Calculated properties

CuS2 in #58 by r2SCAN meta-GGA => average on-site force constant of Cu 57 N/m, average on-site force constant of S 150 N/m
BiSeI in #62, p-type conduction by r²SCAN+SOC (remark: The undoped crystal's own electrons and holes change the coefficient by 10 μV/K or more up to 10¹⁸ per cm³ at 900 K, and the second set's often at heavier doping and lower temperature too. Those values hang on the gap, and on giving electrons and holes the same relaxation time. r2SCAN usually makes a gap too narrow. HSE06 gives these bands a gap of 1.39 eV) => S at carrier concentration 1e+18 cm⁻³ and T = 900 K 371 μV/K, S at carrier concentration 1e+19 cm⁻³ and T = 900 K 550 μV/K, S at carrier concentration 1e+20 cm⁻³ and T = 900 K 360 μV/K, S at carrier concentration 1e+21 cm⁻³ and T = 900 K 174 μV/K
tetragonal TlInSe2 in #140 by HSE06+SOC => S (undoped, 600 K) -21 μV/K, S (undoped, 900 K) -39 μV/K
ordered Mg0.25Hg0.75Te in #215 by r²SCAN and r²SCAN+rVV10 => ε(0) 18
MgIrO4 in #30, temp. 600 K by r2SCAN meta-GGA => phonon thermal conductivity along the a axis 5.8 W m⁻¹ K⁻¹, phonon thermal conductivity along b 8.8 W m⁻¹ K⁻¹, LTC along the c-axis 13 W m⁻¹ K⁻¹
HgAs2 in #164 by r²SCAN+SOC (remark: The undoped crystal's own electrons and holes change the coefficient by 10 μV/K or more up to 10¹⁸ per cm³ at 300 K, up to 10¹⁹ at 600 K and up to 10²⁰ at 900 K, and the second set's often at heavier doping and lower temperature too. Those values, of which some even have their sign reversed, hang on the gap, and on giving electrons and holes the same relaxation time. r2SCAN usually makes a gap too narrow. HSE06 gives these bands a gap of 0.26 eV) => intrinsic electrical conductivity divided by the relaxation time at 300 K 0.13 ×10¹⁸ per Ω m s, intrinsic electrical conductivity divided by the relaxation time at 600 K 1.9 ×10¹⁸ per Ω m s, intrinsic electrical conductivity divided by the relaxation time at 900 K 5.9 ×10¹⁸ per Ω m s
Sr3Ga3Ge2SbO14 in #150, conduction electrons by r²SCAN+SOC => S at carrier concentration 1e+18 cm⁻³ and T = 900 K -517 μV/K, S at carrier concentration 1e+19 cm⁻³ and T = 900 K -321 μV/K, S at carrier concentration 1e+20 cm⁻³ and T = 900 K -143 μV/K
Pr2Ta2O7Cl2 in #12 by r2SCAN meta-GGA => ω_LO,max 902 cm^-1